DFT results

(110) Y3Ag2In surface (space group P4/mmm, tetragonal), 10.2 Å film / HSE06 hybrid DFT (remark: doubtful: it includes the strain energy of another functional's geometry) / E_surf: 1.04 J m-2
In5GaAs6 (space group P3m1, trigonal), nitrogen incorporated on the arsenic sublattice (NAs) (site 6 of 6), 1 in 18 / r2SCAN meta-GGA / unit-cell parameter a: 4.211 Å / lattice constant c: 20.83 Å / average distance from the dopant site to its 4 nearest neighbors: 2.232 Å / volume change per atom: -3.295 %
MgV2O2F8, neutral fluorine vacancy (Vac(F)) (site 2 of 3) in a sheet, 26-atom cell, from the pure elements / r2SCAN meta-GGA / E_form: 3.77 eV
ZrW2O8 (zirconium tungstate) (space group P-3m1, trigonal), freestanding sheet, 2 layers / HSE06+D3(BJ) / computed energy gap: 4.90 eV [observed: bulk ZrW2O8 (P213): band gap 4.0 eV (powder)]
Pd5Se (space group C2/m), (010) surface, 10.8 Å film / r2SCAN meta-GGA / mean NN distance: 2.530 Å / film thickness t from the outermost nuclear positions: 8.844 Å / separation of the closest pair of atoms: 2.450 Å
BaAgI3 (space group C2/m), neutral Ba vacancy, 30-atom cell / DFT (PBEsol) / average nearest-neighbor outward relaxation at the defect site: 0.040 Å / maximum host-atom displacement Δr_max: 0.753 Å
(101) Hf2Ti4In2C surface (space group I4/mmm, tetragonal), 4.9 Å film / vdW-DF3-opt2 / WF: 4.06 eV
ordered Sr0.5Ca0.5BiO3 (space group R3, rhombohedral) / PBEsol+D3 / effective mass of electrons: 0.47 m_e
MgZn2WN4 (space group I-42m, tetragonal), gold incorporated on the magnesium sublattice (AuMg), 1 in 5 / DFT-LDA / net spin magnetic moment per cell: 0.997 μB / maximum atom-resolved spin moment: 0.298 μB
(0001) rhombohedral holmium oxide fluoride surface, 18.8 Å film / SevenNet-l3i5 (machine-learned potential) / E_surf: 1.06 J m-2
(110) Y5PdAl4 surface (space group P4/mmm, tetragonal), 5.0 Å film / r2SCAN+SOC (remark: doubtful: it includes the strain energy of another functional's geometry) / E_surf: 1.12 J m-2
Cr3FeCo4 (space group Fmm2, orthorhombic) / MEAM (force field) / compression modulus: 194 GPa
(110) Ba3Au4Cu2 surface (space group C2/m, monoclinic), 8.5 Å film / HSE06 hybrid DFT / D(E) averaged from about 0.2 eV below to about 0.2 eV above EF: 0.325 states/eV per atom
(010) Ba2GeO2Te2 surface (space group P21/m, monoclinic), 9.6 Å film / HSE03 / CBM depth below vacuum: 3.34 eV
enargite-type copper selenophosphate, lead incorporated on the phosphorus sublattice (PbP), 1 in 4 / r2SCAN meta-GGA / unit-cell parameter a: 7.743 Å / unit-cell parameter b: 6.745 Å / lattice constant c: 6.451 Å / average distance from the dopant site to its 4 nearest neighbors: 2.652 Å / volume change per atom: 3.240 %
SrPd2Bi2 (space group P-1, triclinic), antimony incorporated on the bismuth sublattice (SbBi) (5-fold site), 1 in 12 / DFT (PBEsol) / substitution energy E_sub: -0.57 eV